Relaxed structures from a DFT study of Ga on Ge's site next to In on Ge's site in Ge (Fd-3m)

They can include metastable forms and reference structures, such as a clean host or a free molecule. Learned potentials proposed many of the starting structures, and made any amorphous part.

A periodic cell (GaGe214In, charge -2), relaxed in HSE06:
216
Lattice="-16.9712 0.0001 0 -0.0001 16.9732 0 0 0 -16.9735" pbc="T T T"
Ge -16.255 0.68 -16.257
Ge -10.61 0.706 -16.268
Ge -13.436 3.536 -16.276
Ge -7.778 3.538 -16.264
Ge -16.27 6.357 -16.273
Ge -10.606 6.367 -16.265
Ge -4.951 6.364 -16.264
Ge -13.437 9.195 -16.265
Ge -7.781 9.193 -16.265
Ge -2.12 9.197 -16.268
Ge -16.264 12.039 -16.267
Ge -10.608 12.025 -16.265
Ge -4.949 12.023 -16.276
Ge -2.094 14.842 -16.257
Ge -13.452 14.852 -16.267
Ge -7.77 14.858 -16.273
Ge -4.959 0.729 -16.246
Ge -2.143 3.546 -16.246
Ge -12.024 2.123 -14.851
Ge -0.692 2.119 -14.866
Ge -14.852 4.946 -14.854
Ge -9.193 4.95 -14.852
Ge -12.024 7.779 -14.852
Ge -6.364 7.78 -14.852
Ge -0.706 7.779 -14.853
Ge -14.855 10.615 -14.858
Ge -9.192 10.611 -14.852
Ge -3.536 10.611 -14.851
Ge -12.027 13.443 -14.858
Ge -6.36 13.439 -14.854
Ge -9.192 16.265 -14.853
Ge -3.533 16.251 -14.866
Ge -6.382 2.114 -14.834
Ge -3.527 4.969 -14.834
Ge -0.735 13.417 -14.832
Ge -14.83 16.294 -14.832
Ge -2.12 0.706 -13.455
Ge -16.264 14.852 -13.454
Ge -13.413 0.701 -13.415
Ge -7.793 0.708 -13.423
Ge -16.273 3.536 -13.438
Ge -10.608 3.536 -13.439
Ge -4.95 3.537 -13.44
Ge -13.438 6.363 -13.44
Ge -7.778 6.364 -13.438
Ge -2.122 6.379 -13.423
Ge -16.262 9.195 -13.439
Ge -10.608 9.195 -13.438
Ge -4.95 9.195 -13.439
Ge -13.438 12.026 -13.44
Ge -7.776 12.025 -13.44
Ge -2.115 12 -13.415
Ge -10.608 14.85 -13.439
Ge -4.949 14.861 -13.438
Ge -14.848 2.123 -12.026
Ge -9.2 2.123 -12.016
Ge -3.531 2.117 -12.03
Ge -6.363 4.949 -12.024
Ge -12.023 4.95 -12.024
Ge -0.705 4.955 -12.019
Ge -14.849 7.779 -12.025
Ge -9.193 7.78 -12.024
Ge -3.537 7.786 -12.016
Ge -12.024 10.611 -12.025
Ge -6.364 10.61 -12.024
Ge -0.706 10.595 -12.009
Ge -14.855 13.443 -12.029
Ge -9.192 13.437 -12.025
Ge -3.536 13.436 -12.026
Ge -12.008 16.265 -12.009
Ge -6.368 16.264 -12.019
Ge -0.707 16.266 -12.033
Ge -16.265 0.706 -10.612
Ge -10.603 0.707 -10.605
Ge -4.948 0.708 -10.61
Ge -13.437 3.536 -10.609
Ge -7.777 3.537 -10.608
Ge -2.122 3.535 -10.61
Ge -16.263 6.368 -10.607
Ge -10.607 6.364 -10.609
Ge -4.951 6.364 -10.608
Ge -13.436 9.195 -10.61
Ge -7.778 9.194 -10.609
Ge -2.121 9.19 -10.605
Ge -16.262 12.025 -10.61
Ge -10.608 12.024 -10.61
Ge -4.95 12.024 -10.609
Ge -13.437 14.85 -10.61
Ge -7.781 14.85 -10.607
Ge -2.12 14.853 -10.612
Ge -12.014 2.123 -9.201
Ge -6.363 2.122 -9.194
Ge -0.707 2.12 -9.192
Ge -3.536 4.95 -9.194
Ge -14.85 4.95 -9.195
Ge -9.191 4.95 -9.193
Ge -12.022 7.78 -9.194
Ge -6.364 7.778 -9.193
Ge -0.705 7.786 -9.201
Ge -14.849 10.611 -9.194
Ge -9.193 10.609 -9.194
Ge -3.537 10.601 -9.201
Ge -12.024 13.437 -9.194
Ge -6.364 13.437 -9.195
Ge -0.706 13.439 -9.194
Ge -14.851 16.265 -9.194
Ge -9.2 16.264 -9.201
Ge -3.534 16.266 -9.192
Ge -13.421 0.708 -7.794
Ge -7.796 0.707 -7.797
Ge -2.12 0.706 -7.772
Ge -16.262 3.538 -7.779
Ge -10.607 3.537 -7.778
Ge -4.943 3.53 -7.773
Ge -13.436 6.364 -7.779
Ge -7.776 6.363 -7.777
Ge -2.121 6.382 -7.797
Ge -16.263 9.193 -7.782
Ge -10.607 9.194 -7.779
Ge -4.951 9.194 -7.778
Ge -13.438 12.025 -7.777
Ge -7.778 12.023 -7.779
Ge -2.122 12.008 -7.794
Ge -4.951 14.85 -7.779
Ge -16.27 14.858 -7.771
Ge -10.606 14.85 -7.782
Ge -14.832 2.114 -6.383
Ge -9.192 2.122 -6.364
Ge -3.533 2.119 -6.35
Ge -12.022 4.949 -6.364
Ge -6.361 4.947 -6.362
Ge -0.713 4.976 -6.391
Ge -14.85 7.78 -6.365
Ge -9.191 7.778 -6.365
Ge -3.536 7.779 -6.364
Ge -12.023 10.61 -6.365
Ge -6.363 10.609 -6.364
Ge -0.705 10.605 -6.369
Ge -14.852 13.439 -6.361
Ge -9.193 13.437 -6.365
Ge -3.527 13.42 -6.383
Ge -12.018 16.264 -6.369
Ge -6.39 16.272 -6.391
Ge -0.71 16.269 -6.346
Ge -16.243 0.729 -4.96
Ge -4.974 0.68 -4.975
Ge -13.438 3.537 -4.951
Ge -2.094 3.56 -4.975
Ge -16.262 6.364 -4.952
Ge -10.607 6.364 -4.951
Ge -13.437 9.195 -4.951
Ge -7.777 9.194 -4.951
Ge -16.273 12.023 -4.95
Ge -10.608 12.024 -4.951
Ge -4.95 12.025 -4.951
Ge -7.778 14.85 -4.952
Ge -2.143 14.831 -4.96
Ge -13.436 14.861 -4.95
Ge -10.608 0.708 -4.949
Ge -7.772 3.53 -4.944
Ge -4.943 6.359 -4.944
Ge -2.122 9.195 -4.949
Ge -0.668 2.175 -3.589
Ge -3.589 16.227 -3.589
Ge -12.029 2.117 -3.532
Ge -6.349 2.119 -3.533
Ge -9.192 4.95 -3.537
Ge -3.533 4.936 -3.533
Ge -14.832 4.969 -3.528
Ge -12.014 7.786 -3.538
Ge -6.363 7.779 -3.537
Ge -0.707 7.778 -3.535
Ge -14.848 10.611 -3.537
Ge -9.2 10.601 -3.538
Ge -3.531 10.616 -3.532
Ge -12.024 13.436 -3.537
Ge -6.382 13.42 -3.528
Ge -0.692 13.451 -3.533
Ge -14.864 16.251 -3.533
Ge -9.191 16.266 -3.535
Ge -13.453 0.706 -2.121
Ge -7.771 0.706 -2.121
In -2.087 0.673 -2.088
Ge -16.243 3.546 -2.144
Ge -10.608 3.535 -2.122
Ge -4.974 3.561 -2.095
Ge -13.421 6.379 -2.123
Ge -7.796 6.382 -2.121
Ge -2.12 6.358 -2.12
Ge -16.265 9.197 -2.121
Ge -10.603 9.19 -2.122
Ge -4.949 9.195 -2.122
Ge -13.413 12 -2.116
Ge -7.793 12.008 -2.123
Ge -2.12 12.04 -2.121
Ge -16.255 14.842 -2.094
Ge -4.959 14.831 -2.144
Ge -10.61 14.853 -2.121
Ge -14.864 2.119 -0.692
Ge -9.191 2.12 -0.707
Ge -3.588 2.175 -0.669
Ge -0.71 4.931 -0.71
Ge -12.018 4.955 -0.705
Ge -6.39 4.976 -0.713
Ge -14.851 7.779 -0.707
Ge -9.199 7.786 -0.705
Ge -3.534 7.778 -0.707
Ge -12.007 10.595 -0.707
Ge -6.368 10.605 -0.705
Ge -0.707 10.618 -0.707
Ge -14.83 13.417 -0.736
Ge -9.192 13.439 -0.707
Ge -3.533 13.451 -0.692
Ge -12.031 16.266 -0.707
Ge -6.345 16.269 -0.71
Ga -0.636 16.195 -0.637
